SrMg9Ag2 (space group I41/amd) by r²SCAN → atomic volume 23.4 Å^3/atom
Hf2Cu2Ga3 (space group I4/mmm) by r²SCAN → atomic volume 15.9 Å^3/atom
Y2Ni12As7 (space group P-6) by r2SCAN+rVV10 → atomic volume 13.4 Å^3/atom
FeSi-type ZrSb by r²SCAN → atomic volume 22.8 Å^3/atom